Calculated properties

DFT-r2SCAN gives Ti5TaAl2C4 (space group P3m1) a density of states N(E) averaged over approximately EF ± 0.4 eV of 0.312 states/eV per atom. AM05 predicts that Sc2ZnAl3 (space group R-3m) (+0.75% (0001) biaxial strain) has a volume per atom of 17.6 Å^3/atom. DFT-r2SCAN predicts that TaW3 (space group Immm) (-2% biaxial strain in the (001) plane) has a largest Ta–ligand distance in the first coordination shell of 2.811 Å and an out-of-plane strain ε⊥ for the (001) orientation of 1.880 %. PBEsol+DMFT predicts that TaMnIr2 (space group P4/mmm) has a calculated electronic band gap of 0.00 eV. DFT-PBEsol gives Ta5Mo (space group C2/m) a Debye temperature derived from elastic moduli of 271.9 K. PET-OMat-S (machine-learned potential) gives Cu2Al3 (space group P-3m1) ([11-20]–[0001] shear strain: +1.2%) a strain energy of 0.228 meV atom⁻¹ and a shear stress τ of 0.419 GPa. TASK gives BaTa2O6 (space group P-31m) a harmonic mean of the directional hole effective masses of 1.239 m_e. PET-MAD-S 1.6 (machine-learned potential) gives InSb-I (+2.4% axial strain in the [110] direction) a minimum optical phonon frequency ω_min at the Γ point (imaginary modes negative) of 170.6 cm⁻¹. vdW-DF2 predicts that PbHgTe2 (space group Pmn21) (at 1 GPa) (remark: without LO-TO splitting) has a highest-frequency Γ mode without LO–TO splitting of 119 cm⁻¹. DFT-r2SCAN predicts that Na2CN2 (space group C2/m) has a volume per atom of 12.7 Å^3/atom. DFT-r2SCAN gives Sc4PAs3 (space group Cmmm) (-1.5% axial strain in the [010] direction) a minimum optical phonon frequency ω_min at the Γ point (imaginary modes negative) of 121.1 cm⁻¹. MACE-MPA-0 (machine-learned potential) predicts that CsZnP (space group P63/mmc) has a volume per atom of 29.8 Å^3/atom. DFT-PBEsol gives AuZnGa (space group P-62m) a formation enthalpy of -0.16 eV atom⁻¹. PET-OMAD-S+D3(BJ) (machine-learned potential) predicts that BeZn4SeTe4 (space group Imm2) has a volume per atom of 24.6 Å^3/atom. DFT (LDA) predicts that SnSe (space group R-3m) (on the lattice of GeSe) (remark: without LO-TO splitting) has a highest-frequency Γ mode without LO–TO splitting of 228 cm⁻¹. r2SCAN+SOC gives Na3ZnF6 (space group R3) (remark: doubtful: the average over energy may be far from the value at the Fermi level itself, and can even change the other way) a density of states N(E) averaged over approximately EF ± 0.2 eV of 1.011 states/eV per atom. DFT-r2SCAN predicts that TaGe2 (space group Fddd) has a minimum optical phonon frequency ω_min at the Γ point (imaginary modes negative) of 101.0 cm⁻¹. B1WC gives TlAuI2 (space group C2/m) a volume per atom of 39.7 Å^3/atom. DFT-r2SCAN gives La2GaSi2Ge (space group P-6m2) (same cell size and shape as La2GaAl2Ge) an average nearest-neighbor distance ⟨dNN⟩ of 2.763 Å and an average nearest-neighbor distance at the 3-coordinate Si site of 2.494 Å. DFT-PBEsol gives Ag3UO4 (space group I4/mmm) a magnetic moment of 0.09 μB per atom. DFT-PBEsol predicts that Ba3SrNi4Si4 (space group I4mm) has a volume per atom of 24.8 Å^3/atom. HSE12s+SOC predicts that HfPdCuSn2 (space group I-4m2) has a density of states N(E) averaged over approximately EF ± 0.2 eV of 0.306 states/eV per atom. DFT-PBEsol gives InAlSn2 (space group P4/mmm) (remark: without LO-TO splitting) a highest-frequency Γ mode without LO–TO splitting of 190 cm⁻¹. DFT-HSE06 predicts that coesite (SiO2) (space group C2/c) (-1.2% biaxial strain in the (100) plane) has a calculated electronic band gap of 7.82 eV. As measured, unstrained SiO2 (amorphous, fused silica) has a band gap of 8.9 eV. MACE-MPA-0 (machine-learned potential) predicts that Sr2IrPtCN (space group F222) has a formation enthalpy of -0.43 eV atom⁻¹. r2SCAN+SOC predicts that CsKAuAs (space group Ama2) has an effective mass of electrons of 0.67 m_e. PET-OMat-S+D3(BJ) (machine-learned potential) gives HgZn5S3Se3 (space group P3m1) a C44 of 23.83 GPa, a Poisson's ratio (Hill) of 0.320, an aggregate compressional wave velocity VP of 4.314 km s⁻¹, a shear sound speed (polycrystalline) of 2.221 km s⁻¹ and a Debye temperature derived from elastic moduli of 264.0 K. DFT (LDA) predicts that KNa2Sb (space group Fm-3m) (-0.8% (001) biaxial strain) has a volume per atom of 26.3 Å^3/atom. DFT-r2SCAN gives YInCu2O4 (space group R-3m) (SL with (m, n) = (2, 2)) a mean phonon thermal conductivity κph at a temperature of 300 K of 12.07 W/m·K, a lattice thermal conductivity κ⊥ (normal to c) at room temperature of 11.40 W/m·K, a c-axis phonon thermal conductivity κph at room temperature of 13.42 W/m·K and a Tr(κL)/3 at room temperature with zero isotopic mass variance of 12.17 W/m·K. LDA+U predicts that Ba2FeO2F2 (space group I4/mmm) has a largest single-site spin moment (m_max) of 3.609 μB. DFT-PBEsol predicts that TiCuGa2 (space group P4/mmm) has a volume per atom of 14.0 Å^3/atom. DFT-r2SCAN predicts that Hf2CuB2 (space group Cmmm) has a volume per atom of 12.7 Å^3/atom.